DFT results

* wurtzite AlN with Mg on 16.7% of the cation sites and Ti on 16.7% of the cation sites, (0001) film at -3% biaxial strain, one quasi-random Al32Mg8Ti8N48 cell, uniform polarization reversal through the layered hexagonal structure: HSE06 on r2SCAN+rVV10 geometries calculated band gap (at the transition state) 1.6 eV
* antipolar orthorhombic (Pbca) HfO2 with Ca on 3.12% of the cation sites and Nb on 6.25% of the cation sites, stress-free, one quasi-random Hf29Nb2CaO64 cell: HSE06 on r2SCAN+rVV10 geometries (remark: not checked against measurements) calculated band gap (counting any defect levels) 4.7 eV